When Na2MoO2F4 (P21/c) is calculated with DFT-r2SCAN, the computed band-gap energy is 4.00 eV. When CoTaTe<sub>4</sub> (#31) is calculated with r2SCAN+rVV10, the electron occupation of the 5p subshell per tellurium atom is 4.2 and the band center ε_5p − E<sub>F</sub> of occupied Te states is -3.49 eV.